First-principles data

| Formula | System | Theory | Remark | Standard ΔG at 25 °C [kJ mol⁻¹] |
|---|---|---|---|---|
| aqueous conversion of [Ce(HPO4)(H2PO4)(H2O)4] (distorted pentagonal bipyramidal, doublet, ligand bound by 3 phosphoryl O, protonated at phosphoryl O ×3) to [Ce(HPO4)(H2PO4)(H2O)6] (dodecahedral, doublet, ligand bound by 2 phosphoryl O, protonated at phosphoryl O ×3) | balanced by liquid water; ligand, in any protonation state: phosphate | PBE0-D3(BJ)/SMD//B3LYP-D4 with no outer waters | not checked against measurements | 20.2 |
| aqueous conversion of [Ce(C2H6O2)(H2O)6]³⁺ (distorted square antiprismatic, doublet, ligand bound by 2 alcohol OH, protonated at coordinated alcohol O ×2) to [Ce(C2H6O2)(H2O)8]³⁺ (tricapped trigonal prismatic, doublet, ligand bound by 1 alcohol OH, protonated at alcohol O and coordinated alcohol O) | balanced by liquid water; ligand, in any protonation state: ethylene glycol | ωB97M-V/SMD//B3LYP-D4 with no outer waters | not checked against measurements | 3.5 |